Simulation summary

As measured, unstrained WSe2 (P63/mmc) has a band gap of 1.2 eV (indirect). HSE06+D3(BJ) gives 2H-tungsten diselenide (-0.5% uniaxial strain along [11-20]) a calculated band gap of 1.49 eV.
DSH predicts that KMgCuSe2 (P2/c) has a calculated band gap of 4.18 eV.
HSE06+D3(BJ) predicts that C4O6 (P21/c) (at 8 GPa) has a calculated band gap of 5.21 eV.
HSE06 predicts that Cu10InSn (C2/m) (-1.6% biaxial strain in the (010) plane) has a calculated band gap of 0.00 eV.
r²SCAN-L predicts that YAgCu (I4mm) has a calculated band gap of 0.00 eV.
PBEsol gives Rh3Ga2Al (P4/mmm) (on the lattice of Co3Ga2Al) a calculated band gap of 0.00 eV.
LDA (VWN) predicts that Fr2ScInI6 (Fm-3m) (on the lattice of Fr2YInI6) has a calculated band gap of 2.06 eV.
v2-sregTM gives Ca10MgCd (I4/mmm) a calculated band gap of 0.00 eV.
HISS+SOC gives PtAgCu (I4mm) a calculated band gap of 0.00 eV.
vdW-DF-cx gives Sr2CaIn3Bi6 (C2/m) a calculated band gap of 0.00 eV.
PBEsol predicts that Ta5Si (Cmmm) has a calculated band gap of 0.00 eV.
WC predicts that yttrium orthoaluminate (R-3c) (+2.4% biaxial strain in the (0001) plane) has a calculated band gap of 4.72 eV.
HSE06 predicts that Cd4STe3 (Amm2) has a calculated band gap of 1.10 eV.
HISS gives Hf4CO3 (P4/mmm) (on the lattice of Hf4CN3) a calculated band gap of 0.00 eV.
MS0 gives ZrPtAl (P63/mmc) a calculated band gap of 0.00 eV.
HSE06 gives BaSrTe2 (P4/mmm) (+2% uniaxial strain along [001], other dimensions held) a calculated band gap of 2.45 eV.